Calculated properties

DFT-LDA predicts that a (010) slab of MgZn2Se2Te [Cm] (6.2 Å slab) has an E_vac − E_CBM of 3.9 eV. DFT (PBEsol) predicts that a (10-11) slab of IrCo [P-3m1] (6.6 Å slab) has an average nearest-neighbor distance ⟨dNN⟩ of 2.409 Å, a slab thickness d between the centres of the outermost atoms of 5.746 Å and a shortest interatomic distance of 2.274 Å. DFT (PBEsol) predicts that Pt2Ni3B2 [C2/m] (remark: without LO-TO splitting) has a highest optical phonon frequency at Γ of 549 1/cm. PET-OMat-S (machine-learned potential) predicts that BeAg2SnS4 [I-42m] has a shear modulus (VRH average) of 23.66 GPa, a Young's modulus E in the Hill approximation of 62.65 GPa, a c11 of 74.43 GPa, a c12 of 50.70 GPa, a c13 of 48.38 GPa and a c33 of 92.03 GPa. DFT (PBEsol) predicts that Sn substituting for As in La5In2As [I4/mcm] (1 in 4) has a substitution energy E_sub of 0.7 eV. DFT-LDA gives CoAsTe [P213] (remark: doubtful: it includes the strain energy of another functional's geometry) a formation energy of -0.3 eV/atom. HSE06 hybrid DFT predicts that a neutral fluorine monovacancy (3-fold site) in CsRbHgF6 [P3m1] (27-atom host supercell) (remark: doubtful: the cells may differ in a second way, such as a distortion that only some of them made, so their differences needn't come from the stated change) has a density of states N(E) averaged over approximately EF ± 0.4 eV of 0.304 states/eV per atom. SevenNet-l3i5 (machine-learned potential) gives a neutral Ti vacancy (site 1 of 2) in Cr2Ti2NbN5 [I4mm] (50-atom cell, from the pure elements) (remark: not the ground state) a defect formation enthalpy ΔHf of 3.7 eV.